Task: estimate the LDA result for Pb<sub>3</sub>SnHf<sub>2</sub>O<sub>9</sub> (#123) (at 1.5 GPa) (remark: doubtful).
Answer: average electron effective mass 0.28 m_0

Q: What does HSE06 give for M-type LuTaO<sub>4</sub> (+1% biaxial strain in the (100) plane) (remark: doubtful)?
A: The average electron effective mass is 1.42 m_0.